## Cl migration in bulk W
PBEsol results
remark: the same calculation in r2SCAN missed its lab check
Em of the Cl–vacancy complex on W sites: 2.60 eV
migration barrier of the Cl interstitial or interstitialcy: 0.08 eV